Simulation summary

| formula | space group | case | functional | remark | result | experimental value |
|---|---|---|---|---|---|---|
| calcium magnesium oxide Ca3MgO4 | Pm-3m, cubic | - | DFT (r2SCAN) | - | net magnetic moment μ 0.0 μB per atom | - |
| baddeleyite-type niobium oxynitride | - | - | r2SCAN+rVV10 | no self-trapped carrier was found | self-trapped hole (STH) binding energy 0.00 eV | - |
| Ni7GaAs2 | I4/mmm | - | DFT (r2SCAN) | - | shear modulus 69 GPa; Young's modulus 183 GPa | - |
| La-Ru-Ga compound La5Ru3Ga2 | I2_13, cubic | (100) surface | DFT (r2SCAN) | - | E_vac − E_F 2.7 eV | - |
| silicon telluride | P-31m, trigonal | - | r2SCAN+rVV10 | - | bulk modulus B_0 32 GPa | - |
| zirconium oxide Zr4O | R-3, rhombohedral | - | DFT (r2SCAN) | - | ΔH_f -1.2 eV per atom | - |
| Hf3BN2 | Immm, orthorhombic | - | DFT (r2SCAN) | - | ΔH_f -1.6 eV per atom | - |
| Li-Nd-Zn compound Li2NdZn4 | I4/mmm, tetragonal | - | r2SCAN+rVV10 | - | density ρ 5.83 g/cm3; energy relative to competing phases 4 meV/atom; N(E_F) 0.43 per eV per atom | - |
| V4SiC3 | P63/mmc | - | DFT (r2SCAN) | - | volume 10 Å³/atom | - |
| samarium niobium nitride SmNb2N4 | Pnma, orthorhombic | - | DFT (r2SCAN) | - | ΔH_f -1.4 eV per atom | - |
| gallium antimonide | - | - | r2SCAN+rVV10 | - | calculated E_g^dir 0.48 eV | band gap = 0.75 eV (zincblende, 300 K) |
| ordered Hf0.5Zr1.5N | P-3m1, trigonal | - | DFT (r2SCAN) | - | elongation of the equilibrium crystal shape 1.07; flatness of the equilibrium crystal habit 1; weighted surface energy of the Wulff shape 1.74 J m⁻²; E_f of a 5 nm nanoparticle -1.109 eV per atom; sphericity of the Wulff shape 0.89 | - |